DFT results

compound & system & theory & remark & result \\
\hline
gas-phase ligand-exchange reaction RuOF4 + TiCl4 → RuOClF3 + TiCl3F & - & ωB97M-V//ωB97X-D3(BJ) & not checked against measurements & enthalpic barrier at 298 K from infinitely separated reactants along the singlet reaction path 10.3 kJ mol⁻¹ \\
reaction Sn(CH3)4(g) + SiH3N(CH3)2(g) → Sn(N(CH3)2)(CH3)3(g) + SiH3CH3(g) (ligand exchange) & - & PW6B95-D3(BJ)//ωB97X-D3(BJ) & not checked against measurements & enthalpic barrier at 298 K from infinitely separated reactants along the singlet reaction path 158.2 kJ mol⁻¹ \\
the gas-phase ligand exchange GaF3 + GeH4 → GaHF2 + GeH3F & - & PW6B95-D3(BJ)//ωB97X-D3(BJ) & not checked against measurements & enthalpic barrier at 298 K from infinitely separated reactants along the singlet reaction path 20.1 kJ mol⁻¹ \\
gas-phase protolysis TiCpCl3 + HBr → TiCpBrCl2 + HCl & - & PW6B95-D3(BJ)//ωB97X-D3(BJ) & the same calculation in ωB97M-V missed its lab check on activation energies & enthalpic barrier at 298 K from infinitely separated reactants along the singlet reaction path 46.6 kJ mol⁻¹ \\
gas-phase reaction Bi(iPr)3 → BiH(iPr)2 + propene & - & ωB97M-V & not checked against measurements & single-step enthalpy barrier at 298 K 232.9 kJ mol⁻¹; Gibbs free energy of activation at 298 K and 1 bar (one step) 231 kJ mol⁻¹; Gibbs free energy of activation at 500 K and 1 bar (one step) 230 kJ mol⁻¹; Gibbs free energy of activation at 700 K and 1 bar (one step) 230 kJ mol⁻¹; single-step entropy of activation, ΔS‡, at 298 K and 1 bar 6 J/(mol K) \\
gas-phase protolysis Rh(acac)(cod) + (CH3)2NNH2 → Rh(CH3N(CH3)NH)(cod) + Hacac & Hacac: acetylacetone (enol), acac: acetylacetonate, cod: 1,5-cyclooctadiene & PW6B95-D3(BJ)//ωB97X-D3(BJ) & the same calculation in ωB97M-V missed its lab check on activation energies; the saddle lies below the separated products & enthalpic barrier at 298 K from infinitely separated reactants along the singlet reaction path 79.0 kJ mol⁻¹ \\
gas-phase abstraction Rh(MeCp)(chd) + Cl → Rh(cyclo[C(CH2)CHCHCHCH])(chd) + HCl & chd: 1,3-cyclohexadiene & PW6B95-D3(BJ)//ωB97X-D3(BJ) & the same calculation in ωB97M-V missed its lab check on activation energies; the saddle lies below the separated products; a lower saddle may exist & ΔH‡(298 K) relative to separated reactants on the doublet surface -73.2 kJ mol⁻¹ \\
protonolysis reaction Sn(CH3)4(g) + CH3OH(g) → Sn(CH3O)(CH3)3(g) + CH4(g) & - & r2SCAN-D4//ωB97X-D3(BJ) & the same calculation in ωB97M-V missed its lab check on activation energies & enthalpic barrier at 298 K from infinitely separated reactants along the singlet reaction path 109.3 kJ mol⁻¹ \\
gas-phase ligand-exchange reaction WH2(O)Cl2 + SiH4 → WH3(O)Cl + SiH3Cl & - & PW6B95-D3(BJ)//ωB97X-D3(BJ) (ωB97X-V for some structures) & not checked against measurements & enthalpic barrier at 298 K from infinitely separated reactants along the singlet reaction path 69.1 kJ mol⁻¹ \\
the gas-phase ligand exchange WH2Cp2 + SiH2I2 → WHCp2I + SiH3I & - & PW6B95-D3(BJ)//ωB97X-D3(BJ) & not checked against measurements; part of the path wasn't followed, so the barrier may be higher & enthalpic barrier at 298 K from infinitely separated reactants along the singlet reaction path 89.2 kJ mol⁻¹ \\
gas-phase ligand transfer Al(N(CH3)2)3 + Si2H6 -> AlH(N(CH3)2)2 + CH3N(CH3)SiH2SiH3 & - & r2SCAN-D4//ωB97X-D3(BJ) & not checked against measurements; the saddle lies below the separated products & enthalpic barrier at 298 K from infinitely separated reactants along the singlet reaction path 11.6 kJ mol⁻¹ \\
gas-phase oxidative-addition pathway from IrH(PF3)3 + CH4 to IrH2(CH3)(PF3)3 & - & PBE0-D3(BJ)//ωB97X-D3(BJ) & the same calculation in ωB97M-V missed its lab check on activation energies & enthalpic barrier at 298 K from infinitely separated reactants along the singlet reaction path 43.9 kJ mol⁻¹ \\
gas-phase oxidative-addition pathway from CoCl2 + CH3CH2I to Co(C2H5)Cl2I & - & PW6B95-D3(BJ)//ωB97X-D3(BJ) & the same calculation in ωB97M-V missed its lab check on activation energies; the saddle lies below the product; backside and radical paths weren't searched & ΔH‡(298 K) from separated reactants on the quartet surface 64.9 kJ mol⁻¹ \\
gas-phase protolysis Ti(CH3)2Cp2 + CH3OH → Ti(CH3O)(CH3)Cp2 + CH4 & - & ωB97M-V//ωB97X-D3(BJ) & this method missed its lab check on activation energies & enthalpic barrier at 298 K from infinitely separated reactants along the singlet reaction path 71.5 kJ mol⁻¹ \\
gas-phase abstraction by Cl from Co(acetylacetonate)2, giving Co(CH3C(O)CHC(CH2)O)(acetylacetonate) + HCl & acac: acetylacetonate & PW6B95-D3(BJ)//ωB97X-D3(BJ) & the same calculation in ωB97M-V missed its lab check on activation energies & activation enthalpy at 298 K (from separated reactants, quintet path) -27.3 kJ/mol \\
protonolysis reaction RuOF4(g) + H2O2(g) → RuO(OOH)F3(g) + HF(g) & - & ωB97M-V//ωB97X-D3(BJ) & this method missed its lab check on activation energies & enthalpic barrier at 298 K from infinitely separated reactants along the singlet reaction path 0.5 kJ mol⁻¹ \\